Computed values

DFT-r2SCAN run on Zr₃SiO₈ (I4̄2m), C in an interstitial position (Cᵢ) (remark: with the framework broken) finished: binding energy of one added C atom = -7.17 eV
DFT-r2SCAN run on α-V₂C, C self-interstitial (Cᵢ) finished: binding energy of one added C atom = 0.60 eV, volume that one added C atom takes up = 4.2 Å³, change of the cell's net moment with one C atom added = 0.00 μB
r2SCAN+rVV10 run on Cu₃SbTe₄ (I4̄2m), C in an interstitial position (Cᵢ) finished: binding energy of one added C atom = -3.74 eV, volume that one added C atom takes up = 4.8 Å³, change of the cell's net moment with one C atom added = 0.00 μB
DFT-r2SCAN run on magnesium hafnium nitride (MgHf₃N₄) (Pm3̄m), C in an interstitial position (Cᵢ) finished: binding energy of one added C atom = -4.30 eV, volume that one added C atom takes up = 8.4 Å³, change of the cell's net moment with one C atom added = 0.00 μB
DFT-r2SCAN run on molybdenum boride (Mo₅B₃) (I4/mcm), C in an interstitial position (Cᵢ) finished: binding energy of one added C atom = -1.97 eV, volume that one added C atom takes up = 6.9 Å³, change of the cell's net moment with one C atom added = 0.00 μB
DFT-r2SCAN run on intermetallic Co₈Ga (I4/mmm), C in an interstitial position (Cᵢ) finished: binding energy of one added C atom = -1.50 eV, volume that one added C atom takes up = 5.5 Å³, change of the cell's net moment with one C atom added = -1.56 μB
r2SCAN+rVV10 run on barium zinc phosphide (Ba₂Zn₂P₃) (C2/m), C in an interstitial position (Cᵢ) (remark: with the framework broken) finished: binding energy of one added C atom = -1.92 eV
DFT-r2SCAN run on beta′-Gd₂Mo₃O₁₂, C in an interstitial position (Cᵢ) finished: binding energy of one added C atom = -3.67 eV, volume that one added C atom takes up = 7.2 Å³, change of the cell's net moment with one C atom added = 0.00 μB